[MACE-MPA-0 (machine-learned potential)] IrNiSi2 [Pmn21] (remark: without LO-TO splitting): highest zone-center phonon frequency = 439 cm⁻¹
[GGA-PBEsol] LiKSe [P4/nmm] (remark: without LO-TO splitting): highest zone-center phonon frequency = 370 cm⁻¹